First-principles data

r2SCAN ΔSCF on r2SCAN+rVV10 geometries run on clean m-HfO₂(1̄11), F atom (bonded to C, and to Hf of the surface) of intact adsorbed CHF3, adsorption density 0.76 nm⁻² (remark: its lab check passed, but had no case like this) finished: BE(F 1s) relative to E_vac of the surface prior to adsorption (single-line experimental calibration) = 693.83 eV
HSE06 ΔSCF on r2SCAN+rVV10 geometries run on (0001) surface of β-Si₃N₄ with 6.0 F/nm² and 6.0 NH/nm², surface F atom (bonded to Zr of the adsorbate; accepting 3 H bonds from N; 0.4 Å above the adsorbate-free surface's top heavy atom) beside reacted Zr(NMe2)4 (split into C6H18FN3Zr (with F from the slab, with no bond to the surface) and C2H6N (on Si)), adsorption density 0.67 nm⁻² (remark: its lab check passed, but had no case like this; other products may be lower) finished: BE(F 1s) relative to E_vac of the surface prior to adsorption (single-line experimental calibration) = 689.63 eV
PBEsol ΔSCF on r2SCAN+rVV10 geometries run on (111)-oriented TiN with one NH on every N site of the next growth layer, F atom (in F4S, which has no bond to the surface; bonded to S; accepting an H bond from N; one of 2 alike) of reacted SF6 (split into F4S (with no bond to the surface) and 2 × F (on Ti)), adsorption density 1.08 nm⁻² (remark: its lab check passed, but had no case like this; an idealized termination; other products may be lower; a charge-transfer final state, so the main line may lie higher) finished: binding energy of the F 1s photoemission line (zero at the Fermi level, calibrated using one measured line) = 685.36 eV
HSE06 ΔSCF on r2SCAN+rVV10 geometries run on pristine β-Ga₂O₃(010), F atom (bonded to 2 Ga of the surface) of reacted HF (split into F (on Ga) and H (on O)), adsorption density 0.73 nm⁻² (remark: its lab check passed, but had no case like this; the surface is metastable, as it has a lower form; other products may be lower) finished: BE(F 1s) relative to E_vac of the surface prior to adsorption (single-line experimental calibration) = 691.35 eV
r2SCAN ΔSCF on r2SCAN+rVV10 geometries run on hydroxylated m-ZrO₂(1̄11) slab with 4.5 bridge-bonded OH per nm² of surface, F atom (bonded to Zr of the surface) of intact adsorbed ClF3, adsorption density 0.75 nm⁻² (remark: its lab check passed, but had no case like this; at best metastable, as a reacted form is lower) finished: BE(F 1s) relative to E_vac of the surface prior to adsorption (single-line experimental calibration) = 688.78 eV
PBEsol ΔSCF on r2SCAN+rVV10 geometries run on bare anatase TiO2(101), F atom (in C4F6; bonded to C; F-C 1.30 Å) of reacted hexafluorobutadiene (rearranged), coverage 0.86 per nm² (remark: its lab check passed, but had no case like this; other products may be lower) finished: BE(F 1s) relative to E_vac of the surface prior to adsorption (single-line experimental calibration) = 694.31 eV
HSE06 ΔSCF on r2SCAN+rVV10 geometries run on fluorinated bixbyite Y2O3(111), with 3.1 bridging F per nm², F atom (in C5HF6O2; bonded to C, and to Y of the surface) of reacted hexafluoroacetylacetone (enol) (split into C5HF6O2 (on Y) and H (on O)), coverage 0.52 per nm² (remark: its lab check passed, but had no case like this; other products may be lower) finished: BE(F 1s) relative to E_vac of the surface prior to adsorption (single-line experimental calibration) = 693.34 eV
PBEsol ΔSCF on r2SCAN+rVV10 geometries run on bare (111) surface of cubic bixbyite In₂O₃, F atom (in FXe; bonded to Xe) of reacted XeF2 (split into FXe (on O) and F (on In)), adsorption density 0.56 nm⁻² (remark: its lab check passed, but had no case like this; other products may be lower; less sure, as electrons probably drifted into a level that the hole pulls down; a charge-transfer final state, so the main line may lie higher) finished: BE(F 1s) relative to E_vac of the surface prior to adsorption (single-line experimental calibration) = 688.82 eV